According to PBEsol (partly with r2SCAN force constants) + T-matrix and Boltzmann transport, Cd on Si's site in 3C-SiC (F-43m) (charge +1, 3 unpaired electrons, no free-carrier scattering) (remark: the same calculation in r2SCAN missed its lab check on dopants that give free carriers; the defect's scattering is probably a little low; leaves out scattering by the defect's spin or reorientation; may not be converged in the phonon mesh; from a small supercell, whose images affect the defect strongly; sensitive to a small gap between the defect's levels) has a defect concentration at which κ_latt(300 K) is 10% below its defect-free value of 1.9e+18 cm^-3 and a defect concentration at which κ_latt(300 K) is 50% below its defect-free value of 4.6e+19 cm^-3.
At the rev-vdW-DF2 level, the band of the Si-O stretch of OH bonded to Si (mixed with the bend of OH bonded to Si; one mode per cell) at the reacting site after the step O-H* + Si(nPr)Cl3 → O-Si(nPr)Cl2* + HCl on amorphous SiO2 surface carrying 4.1 × 10¹⁴ OH/cm² (cell covering 1.5 square nanometres) (remark: not checked against measurements; one small patch, and a learned potential made the glass; the product may have lower forms) shows an integrated IR absorption intensity per cell, polarised along the surface normal of 40 km/mol.
At the r2SCAN+rVV10//rev-vdW-DF2 level, the reaction CF2C(O)CCO* → CFC(O)CCO* + F* on Cu(111) (remark: not checked against measurements) shows a ΔrE for separately adsorbed species of -0.40 eV.
At the PBEsol ΔSCF on r2SCAN+rVV10 geometries level, a surface Mo atom (bonded to H and 10 Mo, and to P of the adsorbate; level with the adsorbate-free surface's top heavy atom; one of 3 alike) beside reacted PH3 (split into P (on Mo) and 3 × H (on Mo)) on pristine molybdenum (110) substrate (areal coverage of 0.89 per square nanometer) (remark: its lab check passed, but had no case like this; other products may be lower) shows an EB(Mo 3d5/2) (EF = 0, calibrated to one experimental line) of 227.81 eV and a Mo 3d5/2 relative binding energy (substrate line set to zero) of -0.09 eV.
According to ωB97M-V//ωB97X-D3(BJ), gaseous TiCl4 (name: titanium tetrachloride) has a vertical ionisation energy (VIE) of 11.83 eV.
At the r2SCAN+rVV10//rev-vdW-DF2 level, CHCHCHCHCH adsorbed on W(110) (remark: the same calculation in rev-vdW-DF2 missed its lab check) shows a ΔE_form (ref. CH4(g) and H2(g)) of 3.02 eV.
At the r2SCAN meta-GGA level, an In atom (bonded to 5 O; 3.27 Å from the defect) at interstitial H (charge +1; as a hydroxyl; nearest metals Zn at 2.6 Å, In at 2.8 Å, Zn at 2.8 Å, In at 2.9 Å and Ga at 3.0 Å) in amorphous In-Ga-Zn oxide (In:Ga:Zn = 5:1:3) (remark: not checked against measurements; a learned potential made the glass; includes a lasting rearrangement of the glass; without the cell's charged background, about 0.2 eV higher per unit of positive charge; with the core hole its sign may differ) shows an initial-state In 1s binding energy relative to the average for indium in the defect-free film of -0.14 eV and a ΔEB(In 1s, initial state) with respect to the same site in the defect-free cell of 0.09 eV.
According to LAK + Landauer transport, the MnP-type NiSi(010)–O–MnP-type NiSi(010) junction with 15.8 O atoms per nm² (from bottom to top, no twist between close-packed directions) (remark: the same calculation in r2SCAN missed its lab check on sharp joins of pure metals; an idealized interface; a lower structure may exist) has a RA of 52.2 fΩ m², a R̄ of 96.7 % and an area-normalised Landauer conductance, G/A of 0.01853 ×10¹⁵ S/m².
According to r2SCAN+rVV10, the reaction AsH2* + H* → AsH* + H2(g) (elimination from an adsorbed fragment; the group's H leaves with the other site's H) at a threefold atom at the trench's edge and the dimer atom that it bears (Ga-AsH2 and As-H) on otherwise clean GaAs(001)-β2(2×4) (2.55 nm² cell) (remark: not checked against measurements; the path's product lies well above the lowest) has an Ea,rev (from adsorbed products) of 0.17 eV.
At the r2SCAN meta-GGA level, substitutional Ag on the Si site (Ag_{Si}) in beta-Si3N4 (#176) (total spin moment of 1 μB in the -2 charge state and 0 μB in the -3 charge state) (remark: from an extrapolated curve; such barriers missed their lab check, and real ones can be far lower) shows a classical barrier for hole capture at charge state -3 (configuration-coordinate diagram) of 1.91 eV.
At the B2GP-PLYP-D3(BJ)//ωB97X-D3(BJ) level, gaseous SnH2(OH2) (name: aquadihydridotin) (remark: not checked against measurements) shows a vertical ionisation energy (VIE) of 8.25 eV, an adiabatic ionization energy (cation is a weakly bound complex of fragments) of 6.98 eV, a vertical electron affinity EA_v of 0.15 eV, an adiabatic electron affinity for forming the anion as weakly bound fragments of 1.06 eV and a vertical electron detachment energy of the weakly bound anionic fragment complex of 1.52 eV.
At the r2SCAN on r2SCAN+rVV10 geometries level, a Nb atom (in Cl4Nb; bonded to 4 Cl, and to 3 O of the surface) of reacted NbCl5 (split into Cl4Nb (on Al and O) and Cl (on Al)) on pristine α-Al2O3(0001) (areal coverage of 0.73 per square nanometer) (remark: other products may be lower) shows an atoms-in-molecules (AIM) charge on Nb in the ground state of 2.52 e.